Calculated properties

When KAlSe2 (space group I-42d) is calculated with hybrid DFT (HSE06), the calculated band gap is 3.76 eV.
We ran hybrid DFT (HSE06) on Li3NbO4 (space group I4/mmm) and found that its calculated band gap is 2.67 eV.
When CsGdSe2 (space group P6_3/mmc) (with the lattice vectors of CsGdS2) is calculated with hybrid DFT (HSE06), the calculated band gap is 2.16 eV.
We ran HSEsol on LiCd2GaS4 (space group I-4) and found that its calculated band gap is 2.88 eV.
When Rb3RhH6 (space group Fm-3m) is calculated with DSH, the calculated band gap is 6.13 eV.
We ran hybrid DFT (HSE06) on SrCaPd2O6 (space group Amm2) (-2.4% [010] uniaxial strain) and found that its calculated band gap is 2.17 eV.
When MnGeSe4 (space group C2/m) (FM) is calculated with TASK, the calculated band gap is 0.00 eV.
We ran hybrid DFT (HSE06) on V3GaC (space group Pm-3m) and found that its calculated band gap is 0.00 eV.
We ran r2SCAN0 on CuAgCdGeSe2Te2 (space group P1) (+2% [010] uniaxial strain) and found that its calculated band gap is 1.40 eV.
We ran hybrid DFT (HSE06) on HgHfN2 (space group P3m1) and found that its calculated band gap is 1.37 eV.
We ran PBE0 on Tl2YBiS4 (space group P2/m) (with the lattice vectors of K2YBiS4) and found that its calculated band gap is 2.05 eV.
We ran HSEsol on Mg2LaBiO6 (space group R3) and found that its calculated band gap is 3.13 eV.
We ran hybrid DFT (HSE06) on Re2Pt2Se5Te3 (space group P3m1) and found that its calculated band gap is 0.00 eV.
We ran evGW0@r2SCAN on K2MnGeF6 (space group R-3) (-1% biaxial strain in the (0001) plane) and found that its calculated band gap is 5.60 eV.
When SnGe4O5 (space group C2/m) is calculated with hybrid DFT (HSE06), the calculated band gap is 0.00 eV.
We ran AM05 on Ti2VSi3 (space group Amm2) (under biaxial strain of -0.5% in the (010) plane) and found that its calculated band gap is 0.00 eV.